[GGA-PBEsol] zinc cobaltite (space group I4₁/amd), Cd_Co, site fraction 1/8: lattice parameter along the a axis = 5.780 Å, c-axis lattice parameter = 8.144 Å, average of the 6 shortest interatomic distances from the doping site = 2.204 Å, atomic volume change ΔΩ/Ω_0 = 4.512 %
[GGA-PBEsol] Ti₃AlCu₁₂ (space group Fmm2): electronic density of states near the Fermi level (within about 0.4 eV) = 0.490 states/eV per atom, ΔE_mix vs. Pmmn TiCu₃ and Pmmn AlCu₃ = 14.35 meV/atom